Q: What does r2SCAN give for NaTi6O12 [No. 12]?
A: The G is 60 GPa and the Young's modulus (Y) is 159 GPa.